Al2Se5 (C2/m), sheet, 2 layers
functional: r²SCAN+D3(BJ)
effective mass of electrons: 0.29 m₀

Rh3Sn4, (100) surface slab, ca. 12 Å thick
functional: DFT-HSE06
E_vac − EF: 4.19 eV

La2Cr2C3 (C2/m), Fe_Cr, 1 of 8 replaced
functional: PET-OMat-S (machine-learned potential)
ΔE_sub: 0.23 eV

Rb4Hg2O(110) surface (C2/m), film 12.4 angstroms in thickness
functional: vdW-DF3-opt2
density of states within about 0.2 eV of the Fermi energy: 0.465 states/eV per atom

Ag3Hg2In3Te8 (P-4)
functional: DFT-PBEsol
enthalpy of formation: -0.20 eV/atom

Nb2CuSi2(010) surface (Immm), film 12.9 angstroms in thickness
functional: r²SCAN+SOC
remark: doubtful: it includes the strain energy of another functional's geometry
surface energy per unit area: 2.24 J m⁻²

ZrRh5Al4, (101) film, about 9 Å thick (on the ordered crystal's own axes)
functional: DFT-HSE06
E_vac − EF: 3.67 eV

Pd2Si (P31m), Ni substituting for Pd (4-fold site), 1 in 18
functional: DFT-HSE06
ΔE_sub: 0.47 eV

PdFeTe2 (P-3m1)
functional: DFT-r2SCAN
density of states within about 0.2 eV of the Fermi energy: 0.613 states/eV per atom
⟨vF⟩: 5.249 10⁵ m/s
spin polarization P close to the Fermi level: -22.13 %
highest spin magnetic moment among all atomic sites: 3.072 μ_B

Sc3SeS2 (Immm), V_Se[0], supercell size: 30 atoms
functional: DFT-PBEsol
density of states within about 0.4 eV of the Fermi energy: 0.553 states/eV per atom

Sb2SeTe2 (P-1), P substituting for Se (3-fold site), 1 in 6
functional: HSE06+D3(BJ)
calculated HOMO-LUMO energy gap ΔEHL: 0.000 eV

Ga3AlSeTe5 (Cm), S_Se, 1 of 5 replaced
functional: DFT-r2SCAN
ΔE_sub: -0.13 eV